Computed values

[r2SCAN+rVV10] SrSe3 in Pc, No. 7: electron DOS effective mass = 1.2 m_e, effective density of states in the conduction band at 300 K = 3.2e+19 cm^-3, energy separation to the next conduction band = 0.10 eV, mh* = 0.44 m_e, hole DOS effective mass = 0.62 m_e, effective density of states in the valence band at 300 K = 1.2e+19 cm^-3
[r2SCAN+rVV10] ordered CaTe0.5S0.5 in P63/mmc, No. 194: electron DOS effective mass = 1.2 m_e, effective density of states in the conduction band at 300 K = 3.1e+19 cm^-3, energy separation to the next conduction band = 0.41 eV, mh* = 0.66 m_e, hole DOS effective mass = 1.1 m_e, effective density of states in the valence band at 300 K = 2.8e+19 cm^-3
[DFT (r2SCAN)] RbNaMgO2 in C2/c, No. 15: electron DOS effective mass = 0.37 m_e, effective density of states in the conduction band at 300 K = 5.6e+18 cm^-3, energy separation to the next conduction band = 2.14 eV, mh* = 6.1 m_e, hole DOS effective mass = 9.7 m_e, effective density of states in the valence band at 300 K = 7.6e+20 cm^-3
[r2SCAN+rVV10] Cs2RbTlBi2 in Ibam: electron DOS effective mass = 0.12 m_e, effective density of states in the conduction band at 300 K = 9.9e+17 cm^-3, energy separation to the next conduction band = 0.39 eV, mh* = 1.2 m_e, hole DOS effective mass = 2.3 m_e, effective density of states in the valence band at 300 K = 8.8e+19 cm^-3
[DFT (r2SCAN)] Cu2CdO4 in I41/amd: electron DOS effective mass = 5.5 m_e, effective density of states in the conduction band at 300 K = 3.2e+20 cm^-3, energy separation to the next conduction band = 0.00 eV, mh* = 3.5 m_e, hole DOS effective mass = 6.5 m_e, effective density of states in the valence band at 300 K = 4.1e+20 cm^-3
[DFT (r2SCAN)] CaHgSiO4·H2O in Cc, No. 9: electron DOS effective mass = 0.76 m_e, effective density of states in the conduction band at 300 K = 1.6e+19 cm^-3, energy separation to the next conduction band = 2.13 eV, mh* = 6.2 m_e, hole DOS effective mass = 8.1 m_e, effective density of states in the valence band at 300 K = 5.8e+20 cm^-3
[r2SCAN+U] Tl3Ni2CoF9 in P-3m1, No. 164: electron DOS effective mass = 2.4 m_e, effective density of states in the conduction band at 300 K = 9.4e+19 cm^-3, gap to the next-higher conduction band in the same spin channel = 0.08 eV, mh* = 5.5 m_e, hole DOS effective mass = 8.9 m_e, effective density of states in the valence band at 300 K = 6.6e+20 cm^-3
[DFT (r2SCAN)] TaO(AsO4) in Pnma, No. 62: electron DOS effective mass = 2.8 m_e, effective density of states in the conduction band at 300 K = 1.2e+20 cm^-3, energy separation to the next conduction band = 0.00 eV, mh* = 2.6 m_e, hole DOS effective mass = 7.3 m_e, effective density of states in the valence band at 300 K = 4.9e+20 cm^-3
[DFT (r2SCAN)] LiDyO2 in P21/c: electron DOS effective mass = 0.47 m_e, effective density of states in the conduction band at 300 K = 8.1e+18 cm^-3, energy separation to the next conduction band = 1.28 eV, mh* = 1.7 m_e, hole DOS effective mass = 5.7 m_e, effective density of states in the valence band at 300 K = 3.4e+20 cm^-3
[r2SCAN+U] LiCoAsO4 in P21/m, No. 11: electron DOS effective mass = 0.45 m_e, effective density of states in the conduction band at 300 K = 7.6e+18 cm^-3, gap to the next-higher conduction band in the same spin channel = 0.31 eV, mh* = 6.6 m_e, hole DOS effective mass = 6.3 m_e, effective density of states in the valence band at 300 K = 3.9e+20 cm^-3
[DFT (r2SCAN)] Cu2Pt3O8 in P-1, No. 2: electron DOS effective mass = 12 m_e, effective density of states in the conduction band at 300 K = 1.1e+21 cm^-3, gap to the next-higher conduction band in the same spin channel = 1.09 eV, mh* = 4.0 m_e, hole DOS effective mass = 6.2 m_e, effective density of states in the valence band at 300 K = 3.9e+20 cm^-3
[r2SCAN+U] Na2CaUF8 in I-4m2, No. 119: electron DOS effective mass = 29 m_e, effective density of states in the conduction band at 300 K = 3.8e+21 cm^-3, gap to the next-higher conduction band in the same spin channel = 0.00 eV, ΔE from CBM to opposite-spin CBM = 1.07 eV, hole DOS effective mass = 25 m_e, effective density of states in the valence band at 300 K = 3.1e+21 cm^-3
[r2SCAN+rVV10] LaMgInTe3 in Cmcm, No. 63: electron DOS effective mass = 1.3 m_e, effective density of states in the conduction band at 300 K = 3.8e+19 cm^-3, energy separation to the next conduction band = 0.00 eV, mh* = 0.61 m_e, hole DOS effective mass = 1.1 m_e, effective density of states in the valence band at 300 K = 2.8e+19 cm^-3
[DFT (r2SCAN)] ordered Na0.5Li0.5GaSi2O6 in C2, No. 5: electron DOS effective mass = 0.45 m_e, effective density of states in the conduction band at 300 K = 7.5e+18 cm^-3, energy separation to the next conduction band = 2.54 eV, mh* = 3.8 m_e, hole DOS effective mass = 5.7 m_e, effective density of states in the valence band at 300 K = 3.4e+20 cm^-3
[r2SCAN+rVV10] C6H10ClNO in C2/c: electron DOS effective mass = 3.4 m_e, effective density of states in the conduction band at 300 K = 1.6e+20 cm^-3, energy separation to the next conduction band = 0.02 eV, mh* = 4.6 m_e, hole DOS effective mass = 7.9 m_e, effective density of states in the valence band at 300 K = 5.5e+20 cm^-3
[r2SCAN+rVV10] CsAgMgS2 in Cmme, No. 67: electron DOS effective mass = 0.44 m_e, effective density of states in the conduction band at 300 K = 7.4e+18 cm^-3, energy separation to the next conduction band = 0.50 eV, mh* = 0.79 m_e, hole DOS effective mass = 2.0 m_e, effective density of states in the valence band at 300 K = 7.2e+19 cm^-3
[r2SCAN+U] Sr3LuCrO6 in R-3c, No. 167: electron DOS effective mass = 4.5 m_e, effective density of states in the conduction band at 300 K = 2.4e+20 cm^-3, gap to the next-higher conduction band in the same spin channel = 0.14 eV, mh* = 12 m_e, hole DOS effective mass = 16 m_e, effective density of states in the valence band at 300 K = 1.6e+21 cm^-3
[DFT (r2SCAN)] Li2Y2PaS6 in C2/m, No. 12: electron DOS effective mass = 1.1 m_e, effective density of states in the conduction band at 300 K = 2.8e+19 cm^-3, gap to the next-higher conduction band in the same spin channel = 0.19 eV, ΔE from CBM to opposite-spin CBM = 0.11 eV, mh* = 36 m_e, hole DOS effective mass = 11 m_e
[r2SCAN+rVV10] C6H7NO3 in P21/m: electron DOS effective mass = 2.9 m_e, effective density of states in the conduction band at 300 K = 1.2e+20 cm^-3, energy separation to the next conduction band = 0.76 eV, mh* = 2.8 m_e, hole DOS effective mass = 3.7 m_e, effective density of states in the valence band at 300 K = 1.8e+20 cm^-3
[r2SCAN+U+rVV10] FeUI6 in C2/m, No. 12: electron DOS effective mass = 10 m_e, effective density of states in the conduction band at 300 K = 8.2e+20 cm^-3, gap to the next-higher conduction band in the same spin channel = 0.03 eV, mh* = 13 m_e, hole DOS effective mass = 9.0 m_e, effective density of states in the valence band at 300 K = 6.8e+20 cm^-3
[r2SCAN+U] BaLa2NiO5 in Immm, No. 71: electron DOS effective mass = 0.99 m_e, effective density of states in the conduction band at 300 K = 2.5e+19 cm^-3, gap to the next-higher conduction band in the same spin channel = 0.87 eV, mh* = 2.0 m_e, hole DOS effective mass = 5.1 m_e, effective density of states in the valence band at 300 K = 2.9e+20 cm^-3
[r2SCAN+rVV10] BaAgAsS4 in I-4, No. 82: electron DOS effective mass = 6.0 m_e, effective density of states in the conduction band at 300 K = 3.7e+20 cm^-3, energy separation to the next conduction band = 1.24 eV, mh* = 2.7 m_e, hole DOS effective mass = 3.1 m_e, effective density of states in the valence band at 300 K = 1.4e+20 cm^-3
[r2SCAN+U] BiCoIrO6 in P42nm: electron DOS effective mass = 0.27 m_e, effective density of states in the conduction band at 300 K = 3.5e+18 cm^-3, gap to the next-higher conduction band in the same spin channel = 0.06 eV, mh* = 6.9 m_e, hole DOS effective mass = 13 m_e, effective density of states in the valence band at 300 K = 1.1e+21 cm^-3
[DFT (r2SCAN)] TlIrIO6 in P312, No. 149: electron DOS effective mass = 7.2 m_e, effective density of states in the conduction band at 300 K = 4.8e+20 cm^-3, gap to the next-higher conduction band in the same spin channel = 1.40 eV, mh* = 3.6 m_e, hole DOS effective mass = 3.9 m_e, effective density of states in the valence band at 300 K = 1.9e+20 cm^-3